Computed values

crystal, space group, functional, energy relative to the composition-weighted average of InP and GaP in their F-43m forms [meV atom⁻¹]
CuAu-ordered InGaP2, P-4m2, SCAN, 30.62
luzonite-type In0.25Ga0.75P, "P-43m, #215", GFN1-xTB (tight binding), -97.55